Computed values

crystal	space group	system	theory	remark	hole mass (harmonic mean over directions) [m_e]
ordered GaSe₀.₈₇₅S₀.₁₂₅	P3m1	-3.6% (0001) biaxial strain	PBE+D3	-	0.327
SiSe₂	P6₂22	-	GLLB-SC	-	0.944
MgGeO₃	R32	-1.2% (0001) biaxial strain	DFT-PBEsol	doubtful	2.474
LaYAl₂O₆	I4̄2m	-	DFT-PBE	doubtful	1.114
scheelite-type NaO₄I	-	-3% (001) biaxial strain	DFT (LDA)	-	5.015
ordered SrTi₀.₅Zr₀.₅O₃	P4/mmm	at the lattice parameters of Sr₂HfZrO₆	DFT-r2SCAN	doubtful	1.508
CsRbPdBr₅Cl	Imm2	-	DFT-PBEsol	doubtful	1.046
ordered Sn₀.₅Ge₀.₅Se₀.₇₅Te₀.₂₅	Pm	uniaxial [010] strain of -0.8%	GLLB-SC	-	0.270